First-principles data

SmCoC₂ (Amm2)
functional: r2SCAN
nearest neighbours (C–C): 1.37 Å
nearest neighbours (Co–C): 1.94 Å
nearest neighbours (Sm–C): 2.69 Å

Y₆MnBr₁₀ (P-1)
functional: r²SCAN+rVV10
nearest neighbours (Y–Mn): 2.59 Å
nearest neighbours (Y–Br): 2.78 Å

GaTaO₄ (gallium tantalate) (I4₁md)
functional: r2SCAN
nearest neighbours (Ta–O): 1.93 Å
nearest neighbours (Ga–O): 1.96 Å

BaYF5 (P-1)
functional: r2SCAN
nearest neighbours (Y–F): 2.16 Å
nearest neighbours (Ba–F): 2.48 Å

Zr₂Ni₂Ga (P4/mbm)
functional: r2SCAN
nearest neighbours (Ni–Ni): 2.47 Å
nearest neighbours (Zr–Ni): 2.57 Å
nearest neighbours (Ni–Ga): 2.75 Å

LaMgGa (Pnma)
functional: r2SCAN
nearest neighbours (La–Ga): 3.02 Å
nearest neighbours (Mg–Ga): 3.25 Å

Y₄PtPSe₂ (P2/m)
functional: r2SCAN
nearest neighbours (Y–P): 2.81 Å
nearest neighbours (Y–Pt): 2.81 Å
nearest neighbours (Y–Se): 2.95 Å

AgSb₃Te₄ (I4/mmm)
functional: r²SCAN+rVV10
nearest neighbours (Ag–Te): 3.00 Å
nearest neighbours (Sb–Te): 3.05 Å